Formula & Symmetry & Case & Method & Remark & Result \\
\hline
orthorhombic ordered GeTe$_{0.5}$Se$_{0.5}$ & Pmc2$_1$ & sheet, thickness of 4 layers & vdW-DF-cx & doubtful: the gap is so narrow that the bands may be inverted & effective mass of electrons 0.16 m_e \\
AlIn$_4$GaSe$_6$ & - & sheet & HSE03 & doubtful: it includes the strain energy of another functional's geometry & ΔE$_{mix}$ vs. isostructural 2D In$_5$GaSe$_6$ and 2D Al$_5$GaSe$_6$ -0.073 meV/atom \\